First-principles data

LAK predicts that TaV2 Laves phase (Fd-3m, cubic) (r2SCAN lattice parameters and atomic positions) has a product ρλ of resistivity and mean free path (constant mean free path) of 10.9 ×10⁻¹⁶ Ω m².
PBEsol gives YAgPb (P-62m, hexagonal) (r2SCAN lattice parameters and atomic positions) a product ρλ of resistivity and mean free path (constant mean free path, along a) of 128 ×10⁻¹⁶ Ω m², a product ρλ of resistivity and mean free path (constant mean free path, along c) of 52.4 ×10⁻¹⁶ Ω m² and a product ρλ of resistivity and mean free path (constant mean free path, from the conductivity's mean over directions) of 86.5 ×10⁻¹⁶ Ω m².
r2SCAN + SOC gives ScNi4Sn (F-43m, cubic) (r2SCAN lattice parameters and atomic positions) a product ρλ of resistivity and mean free path (constant mean free path) of 15.0 ×10⁻¹⁶ Ω m².
HSE06 predicts that hafnium diarsenide (Pnma, orthorhombic) (r²SCAN geometry, b < a < c setting) has a product ρλ of resistivity and mean free path (constant mean free path, along a) of 82.8 ×10⁻¹⁶ Ω m², a product ρλ of resistivity and mean free path (constant mean free path, along b) of 117 ×10⁻¹⁶ Ω m², a product ρλ of resistivity and mean free path (constant mean free path, along c) of 185 ×10⁻¹⁶ Ω m² and a product ρλ of resistivity and mean free path (constant mean free path, from the conductivity's mean over directions) of 115 ×10⁻¹⁶ Ω m².
r2SCAN predicts that TiGeSb (P4/nmm, tetragonal) (r2SCAN lattice parameters and atomic positions) has a product ρλ of resistivity and mean free path (constant mean free path, along a) of 12.7 ×10⁻¹⁶ Ω m², a product ρλ of resistivity and mean free path (constant mean free path, along c) of 48.4 ×10⁻¹⁶ Ω m² and a product ρλ of resistivity and mean free path (constant mean free path, from the conductivity's mean over directions) of 16.8 ×10⁻¹⁶ Ω m².
HSE06 predicts that AuTlSb (Pna21) (r2SCAN structure, axes c < a < b) (remark: without dispersion, so weakly bound layers or chains may lie too far apart) has a product ρλ of resistivity and mean free path (constant mean free path, along a) of 97.1 ×10⁻¹⁶ Ω m², a product ρλ of resistivity and mean free path (constant mean free path, along b) of 47.2 ×10⁻¹⁶ Ω m², a product ρλ of resistivity and mean free path (constant mean free path, along c) of 77.7 ×10⁻¹⁶ Ω m² and a product ρλ of resistivity and mean free path (constant mean free path, from the conductivity's mean over directions) of 67.6 ×10⁻¹⁶ Ω m².
HSE06 predicts that LiRhAl2 (Fm-3m, cubic) (r2SCAN lattice parameters and atomic positions) has a product ρλ of resistivity and mean free path (constant mean free path) of 8.34 ×10⁻¹⁶ Ω m².
TASK predicts that Al4Ca (I4/mmm, tetragonal) (remark: not checked against measurements) has a product ρλ of resistivity and mean free path (constant mean free path, along a) of 17.9 ×10⁻¹⁶ Ω m², a product ρλ of resistivity and mean free path (constant mean free path, along c) of 37.5 ×10⁻¹⁶ Ω m² and a product ρλ of resistivity and mean free path (constant mean free path, averaged over directions) of 21.6 ×10⁻¹⁶ Ω m².